Simulation summary

- the aqueous conversion of [Mn(NH2OH)(OH)(H2O)4]⁺ (octahedral, sextet, ligand bound by 1 amine N, protonated at O on N) to [Mn(NH2O)(H2O)4]⁺ (trigonal bipyramidal, sextet, ligand bound by 1 O on N), balanced by liquid water; ligand, in any protonation state: hydroxylamine: LC-ωPBE-D3(BJ)/SMD//B3LYP-D4 with no outer waters (remark: not checked against measurements) standard-state Gibbs free energy change (25 °C) 23.4 kJ/mol
- gaseous BCl2(OH), name: dichloro(hydroxy)borane: ωB97M-V without VV10//ωB97X-D3(BJ) dipole moment μ 1.74 D
- amorphous phase of In-Ga-Zn-O with 10:1:1 cation stoichiometry, O atom (neighbours Zn at 1.88 Å (which has 3 O), In at 2.10 Å (5 O), In at 2.17 Å (6 O); 2.61 Å from the defect) at interstitial H (charge -1; as H on metal; nearest metals In at 1.8 Å, In at 2.0 Å, Ga at 3.2 Å, In at 3.3 Å and Zn at 3.5 Å): r2SCAN ΔSCF (remark: not checked against measurements; a learned potential made the glass; usually not the lowest form at this charge; without the cell's charged background, about 0.2 eV higher per unit of positive charge) O 1s core-level binding energy shift relative to the O average in the defect-free film -0.58 eV
- aqueous conversion of [Co(C4H4O6)(H2O)4]⁺ (octahedral, singlet, ligand bound by 1 alcohol O and 1 carboxyl O, protonated at alcohol O and carboxyl O) to [Co(C4H4O6)(H2O)3]⁺ (octahedral, singlet, ligand bound by 1 alcohol OH and 2 carboxyl O, protonated at alcohol O and coordinated alcohol O), balanced by liquid water; ligand, in any protonation state: L-tartrate: PBE0-D3(BJ)/SMD//B3LYP-D4 with no outer waters (remark: not checked against measurements) standard-state Gibbs free energy change (25 °C) 13.1 kJ/mol
- SiF2CH3* → CH3* + SiF2* on Ni/Si-terminated NiSi(111): RPBE//rev-vdW-DF2 (remark: a stray imaginary mode, so a lower structure may lie near) transition-state energy relative to the adsorbed reactant 1.07 eV
- tantalum trialuminide (I4/mmm, #139), site-exchange disorder, D022 structure, long-range order parameter 0.00, where 1 is ordered and 0 random: PBEsol (remark: a cell changed shape, which a film might not allow) typical dNN(Ta–Ta) 2.82 angstrom, typical distance d(Ta–Al) to the closest Al atom 2.77 angstrom, typical dNN(Al–Al) 2.77 angstrom
- tetragonal P42/nmc ZrO2 with Gd substituting 6.25% of the cation sites and charge-compensating vacancies on 1.56% of the O sites, clamped to the polar phase's (111) plane at +3% biaxial strain, in its own lowest orientation, one quasi-random Zr30Gd2O63 cell: r2SCAN+rVV10 (remark: the tetragonal cell is distorted, and is tetragonal only on average) mean atomic charge of Gd from Bader analysis 2.23 e, mean atomic charge of Zr from Bader analysis 2.69 e, mean atomic charge of O from Bader analysis -1.35 e
- amorphous SiO2 of ordinary density, built by bond switching, one Kr atom, at one cell's lowest site, centred 3.21 Å from the nearest atom of the undisturbed glass, closest contact Kr to O 3.26 Å, at rest: r2SCAN+rVV10 (remark: the glass is a bond-switching model) highest harmonic normal-mode frequency of the gas species with the glass network fixed 80 cm-1, harmonic vibrational frequency of the guest's 2nd highest mode with the glass atoms frozen 40 cm-1, 3rd highest harmonic frequency of the guest (host atoms fixed) 40 cm-1